Calculated properties

compound; space group; case; theory; remark; result
single-layer MoS2 with an amorphous HfO2 overlayer; -; "S atom (bonded to 3 Mo at 2.35 to 2.36 Å; 3.2 Å from the defect's centre; 1.5 Å into the monolayer MoS2 from the other interface) at an S vacancy (charge 0; 1.5 Å into the monolayer MoS2 from the interface) in a stack"; r²SCAN ΔSCF on HSE06+D3(BJ) geometries; "atoms' shifts narrowly missed their lab check; one small model of the interface"; S 2p core-level binding-energy shift relative to the mean line inside the defect-free monolayer MoS2 -0.14 eV
β-gallium(III) oxide; -; Li_Ga-S_O associate, charge -2, on the O site with 3 Ga at 1.84 to 1.94 Å and the Ga site with 4 O at 1.84 to 1.87 Å, atom: S with 2 Ga at 2.24 Å, 1 Li at 2.27 Å and 2 O at 2.86 to 2.87 Å, part of the defect; HSE06 ΔSCF on r²SCAN geometries; such values missed their lab check, which had only other elements; S 2p binding energy minus that of sulfur substituting for oxygen in charge state 0 -1.62 eV
C; Fd-3m; S on C's site next to S on C's site, charge 0, atom: S with 1 S at 1.63 Å and 3 C at 1.72 Å, part of the defect; PBEsol ΔSCF on r²SCAN geometries; "such values missed their lab check, which had only other elements; one k-point can split like atoms by about 0.3 eV"; S 2p binding energy minus that of sulfur substituting for carbon in charge state +2 -5.10 eV
monoclinic hafnia; -; S_O-Sr_Hf associate, charge 0, on the O site with 3 Hf at 2.04 to 2.14 Å, atom: S with 1 O at 1.68 Å, 5 Hf at 2.42 to 3.25 Å and 1 Sr at 2.72 Å, part of the defect; HSE06 ΔSCF on r²SCAN geometries; such values missed their lab check, which had only other elements; S 2p binding energy minus that of sulfur substituting for oxygen in charge state 0 2.88 eV
zinc-blende ZnS; F-43m; Ge on Zn's site, charge +2, atom: S with 1 Ge at 2.26 Å and 3 Zn at 2.46 Å, 2.3 Å from the defect; r²SCAN ΔSCF; such values missed their lab check, which had only other elements; "S 2p core-level shift relative to the perfect crystal 1.58 eV; initial-state contribution to the S 2p core-level shift relative to the perfect crystal 1.74 eV; final-state contribution to the S 2p core-level shift relative to the perfect crystal -0.16 eV"